DFT results

PBEsol predicts that tetragonal SrMg6Al2 in P4/mmm, #123 has a V/N of 24 Å³/atom.

PET-OMat-S (machine-learned potential) gives tetragonal CdAu5Al in P4/mmm, #123 a V/N of 19 Å³/atom.

PET-OMAD-S+D3(BJ) (machine-learned potential) predicts that monoclinic Ti2HgCl4 in C2/m, #12 (at 1.5 GPa) has a V/N of 21 Å³/atom.

PBEsol predicts that WMoRu2 in I4/mmm has a V/N of 14 Å³/atom.

HSE06+D3(BJ) predicts that AuSeCl in P-1 has a V/N of 26 Å³/atom.

PBEsol gives cubic Zr6CuIn in Pm-3, #200 a V/N of 20 Å³/atom.

SCAN predicts that Zr2InAl in P4/mmm (+0.5% biaxial strain in the (100) plane) has a V/N of 21 Å³/atom.

B3LYP gives GaB3As3Bi in P3m1 a V/N of 18 Å³/atom.